First-principles data

r²SCAN-D4//ωB97X-D3(BJ) gives an intermediate of the gas-phase ligand exchange Hf(CH3O)4 + AlH3 → HfH(CH3O)3 + AlH2(CH3O) (singlet, with both the old and the new bonds) (remark: not checked against measurements) an enthalpy minus the summed enthalpies of the isolated reactants, all at 298 K of -160.2 kJ/mol. ωB97M-V//ωB97X-D3(BJ) predicts that an intermediate of the gas-phase protolysis NbCl5 + N2H4 → Nb(NH2NH)Cl4 + HCl (singlet, whose only reacting bonds are the old H-N and the new Nb-N) (remark: not checked against measurements) has an enthalpy minus the summed enthalpies of the isolated reactants, all at 298 K of -26.5 kJ/mol. r²SCAN-D4//ωB97X-D3(BJ) gives the reactant complex of the gas-phase ligand exchange GaF3 + AlH(CH3)2 → GaHF2 + Al(CH3)2F (singlet) (remark: not checked against measurements) an enthalpy minus the summed enthalpies of the isolated reactants, all at 298 K of -198.4 kJ/mol. PBE0-D3(BJ)//ωB97X-D3(BJ) gives the reactant complex of the gas-phase reaction MoH2Cp2 + B(OH)(OSiH3)2 → MoH(OB(OSiH3)2)Cp2 + H2 (singlet; second reactant: a molecular model of boron's hydroxyl; surface modeled: silica) (remark: not checked against measurements) an enthalpy minus the summed enthalpies of the isolated reactants, all at 298 K of -37.4 kJ/mol. PW6B95-D3(BJ)//ωB97X-D3(BJ) gives the reactant complex of the gas-phase ligand exchange Pt(MeCp)(CH3)3 + BCl3 → Pt(MeCp)(CH3)2Cl + BCl2CH3 (singlet) (remark: not checked against measurements) an enthalpy minus the summed enthalpies of the isolated reactants, all at 298 K of -47.1 kJ/mol. ωB97M-V//ωB97X-D3(BJ) predicts that the reactant-side complex (gas-phase oxidative addition, Ni(CO)$_{3}$ + Si$_{2}$H$_{6}$ → Ni(SiH$_{3}$)$_{2}$(CO)$_{3}$) (spin multiplicity 1) (remark: not checked against measurements) has an enthalpy minus the summed enthalpies of the isolated reactants, all at 298 K of -38.4 kJ/mol. PW6B95-D3(BJ)//ωB97X-D3(BJ) gives the entrance-channel complex of the gas-phase Zn(CH$_{3}$)$_{2}$ + OH → Zn(CH$_{2}$)(CH$_{3}$) + H$_{2}$O abstraction (total electron spin 1/2) (remark: not checked against measurements) an enthalpy minus the summed enthalpies of the isolated reactants, all at 298 K of -129.7 kJ/mol. ωB97M-V//ωB97X-D3(BJ) predicts that the exit-channel complex of the gas-phase GaF$_{3}$ + Si$_{2}$H$_{6}$ → GaHF$_{2}$ + SiH$_{3}$SiH$_{2}$F ligand exchange (spin multiplicity 1) (remark: not checked against measurements) has an enthalpy minus the summed enthalpies of the isolated reactants, all at 298 K of -124.8 kJ/mol.